When one adsorbed O atom on an Cu(110) substrate is calculated with transition-state theory on PBEsol with r2SCAN+rVV10's prefactor (remark: the same calculation in r2SCAN+rVV10 missed its lab check on barriers; only a scale, as the barrier is under 3 kT), the rate per path of hopping in the easiest direction (400 °C) is 1.6e+11 s⁻¹.

When a single Ga adatom on clean GaAs(110) is calculated with transition-state theory on HSE06//r2SCAN+rVV10 with r2SCAN+rVV10's prefactor (remark: the same calculation in r2SCAN+rVV10 missed its lab check on barriers; only a scale, as the barrier is under 3 kT), the rate per path of hopping in the easiest direction (400 °C) is 1.3e+11 s⁻¹.

When a single Pd adatom on the uncovered wurtzite ZnO(10-10) surface is calculated with transition-state theory on rev-vdW-DF2 with r2SCAN+rVV10's prefactor (remark: the same calculation in r2SCAN+rVV10 missed its lab check on barriers), the rate per path of hopping in the easiest direction (25 °C) is 8.6e+06 s⁻¹, the rate per path of hopping in the easiest direction (100 °C) is 9.8e+07 s⁻¹, the rate per path of hopping in the easiest direction (250 °C) is 1.6e+09 s⁻¹ and the rate per path of hopping in the easiest direction (400 °C) is 7.5e+09 s⁻¹.

When a single Co adatom on Mo(110) with Ti in a quarter of its top layer is calculated with transition-state theory on PBEsol with r2SCAN+rVV10's prefactor (remark: not checked against measurements; functionals disagree on its spin; the added element's arrangement is assumed), the rate per path of hopping in the easiest direction (25 °C) is 5.1 s⁻¹, the rate per path of hopping in the easiest direction (100 °C) is 1100 s⁻¹, the rate per path of hopping in the easiest direction (250 °C) is 550000 s⁻¹ and the rate per path of hopping in the easiest direction (400 °C) is 1.7e+07 s⁻¹.

When a single W adatom on Ta(110) with 0.25 ML Cr substituted into the top layer is calculated with transition-state theory on PBEsol (remark: not checked against measurements; the added element's arrangement is assumed), the rate per path of hopping in the easiest direction (25 °C) is 9.6e-21 s⁻¹, the rate per path of hopping in the easiest direction (100 °C) is 3e-14 s⁻¹, the rate per path of hopping in the easiest direction (250 °C) is 7.7e-07 s⁻¹ and the rate per path of hopping in the easiest direction (400 °C) is 0.0098 s⁻¹.

When one Ag adatom on monolayer WSe2 stretched biaxially by 3% is calculated with transition-state theory on HSE06//r2SCAN+rVV10 with r2SCAN+rVV10's prefactor (remark: the same calculation in r2SCAN+rVV10 missed its lab check on barriers; only a scale, as the barrier is under 3 kT), the rate per path of hopping in the easiest direction (25 °C) is 1.3e+11 s⁻¹, the rate per path of hopping in the easiest direction (100 °C) is 2e+11 s⁻¹, the rate per path of hopping in the easiest direction (250 °C) is 3e+11 s⁻¹ and the rate per path of hopping in the easiest direction (400 °C) is 3.8e+11 s⁻¹.

We ran transition-state theory on PBEsol with r2SCAN+rVV10's prefactor on a single Na atom adsorbed on monolayer 1T-PtS2 (remark: the same calculation in r2SCAN+rVV10 missed its lab check on barriers) and found that its rate per path of hopping in the easiest direction (25 °C) is 9.1e+10 s⁻¹.

We ran transition-state theory on PBEsol with r2SCAN+rVV10's prefactor on an individual vanadium atom adsorbed on Si(111) whose outermost atoms are each terminated by one fluorine atom (remark: the same calculation in r2SCAN+rVV10 missed its lab check on barriers; an idealized termination; only a scale, as the barrier is under 3 kT) and found that its rate per path of hopping in the easiest direction (400 °C) is 3.2e+11 s⁻¹.

When a single Cr adatom on clean TaC(100) is calculated with transition-state theory on r2SCAN+rVV10 (remark: this method missed its lab check on barriers), the rate per path of hopping in the easiest direction (25 °C) is 1.1e+07 s⁻¹, the rate per path of hopping in the easiest direction (100 °C) is 1.2e+08 s⁻¹, the rate per path of hopping in the easiest direction (250 °C) is 1.7e+09 s⁻¹ and the rate per path of hopping in the easiest direction (400 °C) is 7.3e+09 s⁻¹.

We ran transition-state theory on r2SCAN+rVV10 on an individual tantalum atom adsorbed on the (111) surface of gold under an equibiaxial compressive strain of 1.5% (remark: not checked against measurements; the adatom is metastable, as it's lower once it enters or rearranges the surface; the prefactor is assumed, and may be tenfold off; only a scale, as the barrier is under 3 kT) and found that its rate per path of hopping in the easiest direction (25 °C) is 9.2e+11 s⁻¹, its rate per path of hopping in the easiest direction (100 °C) is 1.7e+12 s⁻¹, its rate per path of hopping in the easiest direction (250 °C) is 3.7e+12 s⁻¹ and its rate per path of hopping in the easiest direction (400 °C) is 6e+12 s⁻¹.

When a single Bi adatom on Al(100) is calculated with transition-state theory on r2SCAN+rVV10 (remark: this method missed its lab check on barriers), the rate per path of hopping in the easiest direction (25 °C) is 6.2 s⁻¹, the rate per path of hopping in the easiest direction (100 °C) is 1200 s⁻¹, the rate per path of hopping in the easiest direction (250 °C) is 470000 s⁻¹ and the rate per path of hopping in the easiest direction (400 °C) is 1.3e+07 s⁻¹.

We ran transition-state theory on RPBE on a single W atom adsorbed on the Rh(111) surface at 1/4 ML N coverage (remark: not checked against measurements; the added element's arrangement is assumed; the prefactor is assumed, and may be tenfold off) and found that its rate per path of hopping in the easiest direction (25 °C) is 9.2e-08 s⁻¹, its rate per path of hopping in the easiest direction (100 °C) is 0.0011 s⁻¹, its rate per path of hopping in the easiest direction (250 °C) is 55 s⁻¹ and its rate per path of hopping in the easiest direction (400 °C) is 23000 s⁻¹.